Q: What does GGA-PBEsol give for Mg1 S1 Se2 Zn2 (100) in No. 119 (6.0 Å thick)?
A: The VBM depth below vacuum is 5.8 eV.

Q: What does HSE give for the (11-20) surface of CsRbZn2P2 in P-3m1 (6.1 Å film)?
A: The VBM depth below vacuum is 3.8 eV.